Calculated properties

Crystal	Symmetry	Case	Functional	Remark	Result
InAl₃P₄	#215	aluminum-site sodium, chemically ordered alloy	r2SCAN with HSE06 band edges + a polaron self-interaction correction	a charge may not be stable	zero phonon line (electron capture at charge -1) 1.22 eV; relaxation energy (electron capture at charge -1) 0.27 eV; mean phonon energy (electron capture at charge -1) 34 meV; lower bound on the Huang Rhys factor (electron capture at charge -1) 8.0; classical barrier to nonradiative capture (electron capture at charge -1) 0.83 eV; emission width at 300 K (electron capture at charge -1) 0.30 eV
Ge₄SeS₃	#2	germanium-site gallium, alloy with ordered site occupancy, 2i crystallographic site with 3 adjacent sulfur atoms, 2.44 Å away on average	HSE06 hybrid DFT	a charge may not be stable; not checked against measurements	zero phonon line (electron capture at charge 0) 1.08 eV; relaxation energy (electron capture at charge 0) 0.47 eV; mean phonon energy (electron capture at charge 0) 27 meV; lower bound on the Huang Rhys factor (electron capture at charge 0) 17.4; classical barrier to nonradiative capture (electron capture at charge 0) 0.20 eV; emission peak if radiative (electron capture at charge 0) 0.61 eV
GaAl₃P₄	#215	aluminum-site niobium, chemically ordered alloy	DD-RSH-CAM	-	zero phonon line (electron capture at charge +1) 1.49 eV; relaxation energy (electron capture at charge +1) 0.17 eV; mean phonon energy (electron capture at charge +1) 45 meV; lower bound on the Huang Rhys factor (electron capture at charge +1) 3.8; classical barrier to nonradiative capture (electron capture at charge +1) 2.54 eV; emission peak if radiative (electron capture at charge +1) 1.32 eV
Mg₃CdTe₄	#215	cobalt at an interstitial site, chemically ordered alloy	HSE06 hybrid DFT	a lower state may be missing; this method missed its lab check on levels	zero phonon line (electron capture at charge +2) 2.05 eV; relaxation energy (electron capture at charge +2) 0.31 eV; mean phonon energy (electron capture at charge +2) 22 meV; lower bound on the Huang Rhys factor (electron capture at charge +2) 14.2; classical barrier to nonradiative capture (electron capture at charge +2) 2.42 eV; emission peak if radiative (electron capture at charge +2) 1.74 eV